Calculated properties

## Ba<sub>2</sub>YTaO<sub>6</sub> (P4/mmm)
MACE-MPA-0+D3(BJ) (machine-learned potential) results
lowest optical phonon at the zone centre (negative if imaginary): -175.9 cm⁻¹

## CsCl-type RuAl, under uniaxial strain of -2.4% in the [001] direction
PBE results
lowest optical phonon at the zone centre (negative if imaginary): 309.6 cm⁻¹

## Pt<sub>2</sub>CuAl<sub>6</sub> (I4/mmm), biaxially strained by +1.5% in the (001) plane, cell otherwise fixed
EAM (force field) results
lowest optical phonon at the zone centre (negative if imaginary): -45.27 cm⁻¹

## InGaO3 (R3c), +4.5% uniaxial strain along [0001]
PBEsol results
lowest optical phonon at the zone centre (negative if imaginary): 126.0 cm⁻¹

## rutile (TiO<sub>2</sub>), +1.2% equibiaxial strain in (100)
PBEsol results
lowest optical phonon at the zone centre (negative if imaginary): -53.92 cm⁻¹
mean electronic relative permittivity: 8.043
long-wavelength refractive index (mean over directions): 2.836
observed: unstrained TiO2 (rutile, P42/mnm): electronic permittivity = 7.33 (low temperature), refractive index = 2.903 (at 589 nm, higher of two principal indices)

## PdNi<sub>2</sub> (I4/mmm)
EAM (force field) results
lowest optical phonon at the zone centre (negative if imaginary): 133.1 cm⁻¹

## Au<sub>2</sub>Pb (Fd-3m), -1% equibiaxial strain in (001)
r2SCAN results
lowest optical phonon at the zone centre (negative if imaginary): -26.72 cm⁻¹

## Ag<sub>3</sub>NbS<sub>4</sub> (P-43m)
PBE results
lowest optical phonon at the zone centre (negative if imaginary): 46.03 cm⁻¹

## cubic BaCl2 (Fm-3m), +1.5% uniaxial strain along [001]
LDA results
lowest optical phonon at the zone centre (negative if imaginary): 141.8 cm⁻¹
mean electronic relative permittivity: 3.122

## Al<sub>2</sub>CO (P-6m2), at a pressure of 9 GPa
SevenNet-0+D3(BJ) (machine-learned potential) results
lowest optical phonon at the zone centre (negative if imaginary): 273.4 cm⁻¹

## TaGe (P63/mmc)
PBE results
lowest optical phonon at the zone centre (negative if imaginary): 37.06 cm⁻¹

## wurtzite InAs (P63mc), +1% biaxial strain in the (11-20) plane
PBE+D3 results
lowest optical phonon at the zone centre (negative if imaginary): 38.61 cm⁻¹

## NaLiAl2O4 (C2/m)
PBEsol results
lowest optical phonon at the zone centre (negative if imaginary): 178.4 cm⁻¹
mean electronic relative permittivity: 3.039
long-wavelength refractive index (mean over directions): 1.743

## Li<sub>2</sub>HgSiTe<sub>4</sub> (I-42m)
SevenNet-0 (machine-learned potential) results
lowest optical phonon at the zone centre (negative if imaginary): 35.89 cm⁻¹

## CoCl2, sheet, +2% uniaxial strain in its plane, at right angles to a shortest lattice vector
MACE-MPA-0 (machine-learned potential) results
lowest optical phonon at the zone centre (negative if imaginary): 138.4 cm⁻¹

## SrCo<sub>2</sub> (Fd-3m), constrained to the SrRh<sub>2</sub> lattice
r2SCAN results
lowest optical phonon at the zone centre (negative if imaginary): -66.92 cm⁻¹

## GeSe<sub>2</sub> (P-3m1)
vdW-DF-C09 results
lowest optical phonon at the zone centre (negative if imaginary): 136.0 cm⁻¹

## CdHgSeTe (P3m1)
MACE-MPA-0 (machine-learned potential) results
lowest optical phonon at the zone centre (negative if imaginary): 21.71 cm⁻¹

## rubidium lithium antimonide RbLi2Sb (No. 225)
PBE+D4 results
lowest optical phonon at the zone centre (negative if imaginary): 92.47 cm⁻¹

## Nb<sub>3</sub>Mo<sub>3</sub>PtAl (R3)
SevenNet-l3i5 (machine-learned potential) results
lowest optical phonon at the zone centre (negative if imaginary): 95.93 cm⁻¹

## InLi<sub>7</sub>O<sub>4</sub> (C2/m)
SevenNet-l3i5 (machine-learned potential) results
lowest optical phonon at the zone centre (negative if imaginary): -100.8 cm⁻¹

## LiPdGa<sub>2</sub> (Fm-3m), +2.4% equibiaxial strain in (001)
PBE results
lowest optical phonon at the zone centre (negative if imaginary): 127.1 cm⁻¹

## Cd<sub>3</sub>ZnSe<sub>4</sub> (Pm)
Stillinger-Weber (force field) results
lowest optical phonon at the zone centre (negative if imaginary): 72.78 cm⁻¹

## SnP (I4mm), -2% biaxial strain in the (001) plane
PET-MAD-S 1.6 (machine-learned potential) results
lowest optical phonon at the zone centre (negative if imaginary): 233.3 cm⁻¹

## RuAg<sub>2</sub> (Fm-3m)
PBEsol results
lowest optical phonon at the zone centre (negative if imaginary): 136.1 cm⁻¹

## MgCdAsCl (P3m1)
PET-OMat-S (machine-learned potential) results
lowest optical phonon at the zone centre (negative if imaginary): 25.09 cm⁻¹

## In<sub>4</sub>AlSb<sub>5</sub> (R3m)
PET-MAD-S 1.6 (machine-learned potential) results
lowest optical phonon at the zone centre (negative if imaginary): 27.41 cm⁻¹

## WMo (Cmmm), +1.6% equibiaxial strain in (100)
EAM (force field) results
lowest optical phonon at the zone centre (negative if imaginary): 145.3 cm⁻¹

## TaAs<sub>2</sub> (C2/m), +0.8% equibiaxial strain in (010)
PET-OMAD-S+D3(BJ) (machine-learned potential) results
lowest optical phonon at the zone centre (negative if imaginary): 120.6 cm⁻¹

## tetragonal WSi<sub>2</sub>
PBE results
lowest optical phonon at the zone centre (negative if imaginary): 253.1 cm⁻¹

## ScSb<sub>5</sub>O<sub>12</sub> (R-3m)
MACE-MPA-0 (machine-learned potential) results
lowest optical phonon at the zone centre (negative if imaginary): -169.2 cm⁻¹

## Tl2Ge2Cl3Br3 (P-4m2)
PET-OMAD-S (machine-learned potential) results
lowest optical phonon at the zone centre (negative if imaginary): -103.5 cm⁻¹